Simulation summary

VB2 (R-3m)
functional: r2SCAN
calculated density: 4.551 g cm⁻³
mean nearest-neighbour distance: 1.911 angstrom
unit-cell parameter a: 2.869 angstrom
lattice parameter c: 11.14 angstrom
average distance from the V site to its 8 nearest neighbors: 2.238 angstrom
experiment: VB2 (hexagonal, P6/mmm): density 5.1 g/cm³ (X-ray)

Sc4Zr2Cr2ON (I4/mmm)
functional: HSE06
net magnetization: 0.78 μ_B/atom

MgCd4SeTe4 (Imm2)
functional: AM05
V/N: 32.8 Å^3/atom

MgSiPBi (I212121)
functional: HSE06
calculated density: 4.683 g cm⁻³
mean nearest-neighbour distance: 2.457 angstrom
unit-cell parameter a: 5.913 angstrom
lattice parameter b: 6.244 angstrom
lattice parameter c: 11.23 angstrom
average distance from the Bi site to its 4 nearest neighbors: 2.730 angstrom

Ca2AgPt3 (R-3m)
functional: PET-OMat-S (machine-learned potential)
remark: without LO-TO splitting
highest Γ-point phonon frequency: 224 cm-1

MoCo2 (Cmcm), at 15 GPa
functional: LDA
average DOS within approximately ±0.2 eV of the Fermi level: 1.068 states/eV per atom

LaPtSn2Si (I4mm)
functional: HISS
V/N: 22.5 Å^3/atom

HgZn3STe3 (P3m1), (10-10) plane strained biaxially by +0.8%
functional: r2SCAN
softest optical mode frequency at q = 0 (negative if unstable): 22.60 cm-1

Mg3Sc4Rh (P4/mmm)
functional: HSE06
average DOS within approximately ±0.2 eV of the Fermi level: 0.440 states/eV per atom
maximum spin magnetic moment on a single atom: 0.395 Bohr magnetons

SbSeBr (P3m1)
functional: r²SCAN+D3(BJ)
remark: without LO-TO splitting
highest Γ-point phonon frequency: 216 cm-1

MgB2GeN4 (I-42m), under 16 GPa pressure
functional: PBEsol
remark: without LO-TO splitting
highest Γ-point phonon frequency: 976 cm-1

AgRh2Si (P4/mmm)
functional: PBEsol
V/N: 13.8 Å^3/atom

In4NP2As (Pm)
functional: PBEsol
G_Hill: 30.64 GPa
E_VRH: 80.53 GPa
VRH Poisson's ratio: 0.314
estimated Vickers hardness (empirical correlation): 4.626 GPa
longitudinal sound speed in the polycrystalline material: 4.544 km s⁻¹
polycrystalline transverse sound velocity: 2.365 km s⁻¹

RbCsZnO2 (I4mm)
functional: HSE06
V/N: 25.6 Å^3/atom

La2Ga2AlAs5 (I-4m2)
functional: LDA
computed bandgap: 0.00 eV

CsInO2 (R-3m)
functional: PBEsol
direction-averaged n(0): 2.152
Δn (n_e − n_o): -0.085

Ga2SbS4 (I4/m), (001) plane strained biaxially by +0.8%
functional: HSE06
remark: without LO-TO splitting
highest Γ-point phonon frequency: 395 cm-1

ZrAgGa (F-43m)
functional: PET-OMat-S (machine-learned potential)
G_Hill: 35.81 GPa
E_VRH: 95.86 GPa
elastic stiffness constant C11: 130.5 GPa
elastic stiffness constant C12: 83.08 GPa
elastic stiffness constant C44: 47.18 GPa
VRH Poisson's ratio: 0.339

CuInSb (P4/nmm)
functional: r2SCAN
remark: doubtful
bare in-plane plasma frequency ω_p,ab: 7.522 eV
free-carrier plasma energy in the c direction: 6.599 eV

Ca3Al4Cd2 (P-62m)
functional: r2SCAN
ΔH_f: -0.28 eV/atom

MgVO3 (Cmcm)
functional: PBEsol+SOC
maximum spin magnetic moment on a single atom: 0.987 Bohr magnetons
maximum absolute local orbital moment: 0.013 Bohr magnetons

TaMoRh6 (P-6m2)
functional: LDA (VWN)
average DOS within approximately ±0.2 eV of the Fermi level: 0.724 states/eV per atom

Ag2HgGeTe4 (I-4), -0.75% biaxial strain in the (001) plane
functional: r2SCAN
V/N: 32.2 Å^3/atom

Pb2CdSeSTe (Cm)
functional: LDA
V/N: 26.0 Å^3/atom

α-Ta2C (P-3m1)
functional: HSE06
remark: without LO-TO splitting
highest Γ-point phonon frequency: 677 cm-1

HfTiLi2 (P4mm)
functional: MACE-MPA-0 (machine-learned potential)
ΔH_f: 0.12 eV/atom

CaCoPtO6 (P312)
functional: r2SCAN
ΔH_f: -1.29 eV/atom

ZrPdIn2 (P4/mmm)
functional: PET-MAD-S 1.6 (machine-learned potential)
softest optical mode frequency at q = 0 (negative if unstable): 98.94 cm-1

2H-VTe2
functional: HSE06
net magnetization: 0.35 μ_B/atom

hcp Ag (P63/mmc), +0.75% shear, axes [11-20] and [0001]
functional: EAM (force field)
ΔE vs. the undeformed cell: 0.094 meV/atom
σ_shear: 0.221 GPa

Rb2HgTe (Fm-3m)
functional: PET-OMat-S (machine-learned potential)
V/N: 41.8 Å^3/atom

ScIrGa2 (Cmcm), under 6 GPa pressure
functional: r²SCAN-L
V/N: 16.0 Å^3/atom